Computed values

With MACE-MPA-0 (machine-learned potential), we obtain for Ni2Ru3 (R-3m) (on the lattice of Ni2Cu3) a lowest optical-branch frequency at the BZ center (negative for an imaginary mode) of 94.10 cm-1.
Calculations on CaZn2O3 (P6_3mc) with PBEsol yield an elastic modulus C13 of 87.99 GPa, an elastic modulus C33 of 164.3 GPa, an elastic modulus C44 of 12.42 GPa, a Voigt-Reuss-Hill Poisson ratio ν_VRH of 0.405, a longitudinal acoustic velocity (polycrystalline average) of 5.622 km s⁻¹ and an isotropic aggregate V_S of 2.251 km s⁻¹.
Calculations on Lu3C2 (P-3m1) with MS-B86bl yield a V/N of 18.8 Å^3/atom.
Calculations on K2TiCl2I4 (C2/m) with PBEsol yield a directionally averaged hole effective mass (harmonic mean) of 0.847 m0.
With PET-MAD-S 1.6 (machine-learned potential), we obtain for ScMgPd6 (P4/mmm) a bulk modulus B_0 of 131 GPa.
Calculations on CaNi4AsP2 (P4/mmm) with MS-B86bl yield a V/N of 13.9 Å^3/atom.
With r2SCAN, we obtain for InAl4P3As2 (Imm2) an E_f of -0.63 eV atom⁻¹.
Calculations on LaPdCuZn (R3m) (-3.6% biaxial strain in the (11-20) plane, other dimensions held) with HISS yield a calculated E_gap of 0.00 eV.
With PBEsol, we obtain for ZrAuAl (F-43m) a bulk modulus B_0 of 128 GPa.
Calculations on Tl3BiTe4 (I4/mmm) with HSE06 (remark: without LO-TO splitting) yield a highest-frequency Γ mode without LO–TO splitting of 100 cm-1.
With N12, we obtain for HgZn3Se2Te2 (P3m1) (+1.5% uniaxial strain along [11-20]) a V/N of 27.2 Å^3/atom.
Calculations on CsKGeCl6 (F-43m) with r2SCAN+D3(BJ)-ATM yield a total (electronic + ionic) dielectric constant of 7.1.
With PBEsol, we obtain for RbKSr2Sb2 (P4mm) a highest phonon frequency at q = 0 for the cell used in the calculation of 153.0 cm-1.
Calculations on Cd3Al2Te6 (R3) with HISS yield a calculated E_gap of 2.48 eV.
Calculations on CsRbMg2Cl6 (Fm-3m) with PBEsol yield a V/N of 25.0 Å^3/atom.
Calculations on InSbF6 (C2/m) (+2.25% shear strain between [100] and [010]) with PBEsol yield a total (electronic + ionic) dielectric constant of 9.2.